At the HISS+SOC level, ZnAg2F4 [I-4] shows a C13 of 22.36 GPa, a C33 of 33.76 GPa, a C44 of 4.02 GPa and a Poisson's ratio (Voigt–Reuss–Hill average) of 0.447.